[HISS] Al₇La₂Mg (No. 115): calculated band gap = 0.00 eV
[r²SCAN] BiO₃Sc (No. 9), (001) plane strained biaxially by +3%: lowest optical phonon at the zone centre (negative if imaginary) = 50.22 cm⁻¹
[GGA-PBEsol] ScInN2 (I41/amd): hole mass (harmonic mean over directions) = 0.563 m_e, shear modulus (Hill average) = 114.3 GPa, Young's modulus (Hill average) = 286.6 GPa, elastic constant C11 = 310.2 GPa, elastic constant C12 = 124.2 GPa
[PBEsol+D3(BJ)] Br₆LuSb (No. 5) (remark: without LO-TO splitting): highest zone-center phonon = 204 cm-1
[r2SCAN+D3(BJ)-ATM] Al₇Lu₂Mg (No. 115): volume = 19.5 Å³/atom
[HSE06] BeMg3Te3S (Cm): calculated band gap = 2.93 eV
[r²SCAN] AlGaP₂ (No. 160), (0001) plane strained biaxially by +0.75%: strain normal to the (0001) plane = -0.346 %
[r²SCAN] Pb2Sn2Se3Te (Cm): volume = 29.9 Å³/atom
[GGA-PBEsol] CaGa₂Mg₂N₄ (No. 8): volume = 12.5 Å³/atom
[BEEF-vdW] HfMoS₃Te (No. 156): formation energy = -0.85 eV/atom
[GGA-PBEsol] As₂BaHfO₈ (No. 12): shear modulus (Hill average) = 32.18 GPa, Young's modulus (Hill average) = 79.79 GPa, Poisson's ratio (Hill average) = 0.240, longitudinal speed of sound in a polycrystal = 4.251 km/s, transverse speed of sound in a polycrystal = 2.487 km/s, elastic Debye temperature = 327.2 K
[GGA-PBEsol] Be₃HgS₃Se (No. 160) (remark: without LO-TO splitting): highest zone-center phonon = 638 cm-1
[HSE06] HfHgI₆ (No. 148): calculated band gap = 1.46 eV
[CHGNet 0.3.0 (machine-learned potential)] Ge₂MoSi₂Ti (No. 38) (remark: without LO-TO splitting): highest zone-center phonon = 264 cm-1
[BEEF-vdW] Mo3S3Se2Te (P3m1), +0.8% uniaxial strain along [1-100] (remark: without LO-TO splitting): highest zone-center phonon = 432 cm-1
[BEEF-vdW] GaPtSc (No. 194): formation energy = -1.00 eV/atom